Computed values

r2SCAN predicts that rhombohedral Mg2InNbO6 (space group No. 146) has a size of the Nb NMR quadrupolar coupling CQ of 32.8 MHz and a highest pure quadrupole resonance frequency of niobium of 5.47 MHz.

r2SCAN gives tetragonal HfIr2Pd (space group No. 123) a mean Bader charge on hafnium atoms of 1.88 e, a mean Bader charge on iridium atoms of -0.75 e and a mean Bader charge on palladium atoms of -0.39 e.

r2SCAN gives monoclinic ordered Rb2Mg0.5Cd0.5Sn (space group No. 12) a theoretical bandgap energy of 0.39 eV.

r2SCAN with spin–orbit coupling predicts that monoclinic cadmium metasilicate (space group No. 15) has a hole-band spin splitting of 0.00 meV, a valence-band spin-splitting coefficient α of 0.00 eV Å, a conduction-electron spin splitting of 0.00 meV and a spin-splitting parameter α of the conduction band of 0.00 eV Å.

r2SCAN predicts that tetragonal TbCoGa5 (space group No. 123) has a Fermi-level density of states of 0.26 per eV per atom.

r2SCAN gives orthorhombic La2NiGaSi2 (space group No. 44) a 4s orbital population per Ga atom (occupied states) of 1.0, a centroid of the occupied Ga 4s PDOS (EF = 0) of -6.97 eV, a 4p orbital population per Ga atom (occupied states) of 2.2, a centroid of the occupied Ga 4p PDOS (EF = 0) of -3.11 eV, a 3p orbital population per Si atom (occupied states) of 3.0 and a centroid of the occupied Si 3p PDOS (EF = 0) of -2.49 eV.

r2SCAN gives SrLaMgTaO6 (space group F-43m) an average electron effective mass of 6.70 m_e.

r2SCAN predicts that tetragonal ScGa (space group No. 141) has a (ρλ)_max (worst transport axis) of 30.3 ×10⁻¹⁶ Ω m².